First-principles data

* MeOH adsorbed on bare TiN(111), ending in Ti, coverage 1.08 per nm², reacted: split into CH3 (on Ti) and OH (on Ti), 1 C-O bond opened: RPBE (remark: the same calculation in r2SCAN+rVV10 missed its lab check; the slab's magnetism is unchecked; other products may be lower) E_ads for reactive adsorption from the gas phase (negative if exothermic) -3.72 eV
* adsorbed SF4 on a fluorinated monoclinic HfO2 (-111) surface carrying 18.3 F atoms per nm², coverage 0.76 per nm², reacted: split into SF3 (unbound) and F (on Hf), 1 S-F bond opened: ωB97M-V//r²SCAN+rVV10 (remark: not checked against measurements; the surface is metastable, as it has a lower form; other products may be lower) E_ads for reactive adsorption from the gas phase (negative if exothermic) -1.08 eV
* SiF2 on the Si(100)-(2×1):H surface, one H on every dimer atom, coverage 0.85 per nm², reacted: its Si on 2 Si, inserted into a surface bond, and in the surface 1 Si-Si bond opened: RPBE-D3//r²SCAN+rVV10 (remark: not checked against measurements; other products may be lower) E_ads for reactive adsorption from the gas phase (negative if exothermic) -1.61 eV
* EtSH adsorbed on hydroxylated bixbyite Y2O3(111), with 3.1 bridging OH per nm², coverage 0.52 per nm², reacted: split into C2H5S (on Y) and H (on O), 1 S-H bond opened: ωB97M-V//r²SCAN+rVV10 (remark: not checked against measurements; other products may be lower) E_ads for reactive adsorption from the gas phase (negative if exothermic) -2.07 eV
* Cl2 adsorbed on α-cristobalite SiO2(101) with 4.9 Si-CH3 per nm², coverage 0.61 per nm², reacted: split into CH3Cl (with CH3 from the surface, unbound) and Cl (on Si), 1 Cl-Cl bond opened: r²SCAN+rVV10 (remark: not checked against measurements; other products may be lower) E_ads for reactive adsorption from the gas phase (negative if exothermic) -2.39 eV
* HBr adsorption complex on hydroxylated rutile SnO2(110) (4.7 terminal OH/nm², 4.7 bridging OH/nm²), coverage 0.78 per nm², reacted: split into Br (unbound) and H (on O), 1 Br-H bond opened: rev-vdW-DF2//r²SCAN+rVV10 (remark: not checked against measurements; depends on the slab's thickness; other products may be lower) E_ads for reactive adsorption from the gas phase (negative if exothermic) -0.75 eV
* HF adsorbed on fluorinated bixbyite In2O3(111) with 3.4 bridging F per nm², coverage 0.56 per nm², reacted: split into F (on In) and H (on O), 1 F-H bond opened: RPBE-D3//r²SCAN+rVV10 (remark: not checked against measurements; other products may be lower) E_ads for reactive adsorption from the gas phase (negative if exothermic) -0.69 eV
* O2(ads) on bare β-phase Si3N4(0001), coverage 0.67 per nm², reacted: split into O (on N and Si) and O (on Si), 1 O-O bond opened: ωB97M-V//r²SCAN+rVV10 (remark: not checked against measurements; the surface is metastable, as it has a lower form; other products may be lower) E_ads for reactive adsorption from the gas phase (negative if exothermic) -2.33 eV
* SiMe3(OH) adsorbed on hydroxylated monoclinic ZrO2(-111), with 4.5 bridging OH per nm², coverage 0.75 per nm², reacted: split into SiC3H9O (on Zr) and H (on O), 1 O-H bond opened: r²SCAN+rVV10 (remark: not checked against measurements; other products may be lower) E_ads for reactive adsorption from the gas phase (negative if exothermic) -1.70 eV
* COS adsorbed on bare CoSi2(111), ending in a Si-Co-Si trilayer, coverage 0.91 per nm², reacted: split into CO (on Co) and S (on Co and Si), 1 S-C bond opened: rev-vdW-DF2 (remark: not checked against measurements; other products may be lower) E_ads for reactive adsorption from the gas phase (negative if exothermic) -2.33 eV
* ZrCl4/r-TiO2(110) (clean), coverage 0.87 per nm², reacted: split into ZrCl3 (on O and Ti) and Cl (on Ti), 1 Zr-Cl bond opened: r²SCAN+rVV10 (remark: not checked against measurements; depends on the slab's thickness; other products may be lower) E_ads for reactive adsorption from the gas phase (negative if exothermic) -3.08 eV
* F2 over Ru(0001) partly covered by a (2×2) O adlayer of one-quarter monolayer in hcp threefold hollows, coverage 0.99 per nm², reacted: split into 2 × F (on Ru), 1 F-F bond opened: vdW-DF2 (remark: not checked against measurements) E_ads for reactive adsorption from the gas phase (negative if exothermic) -6.06 eV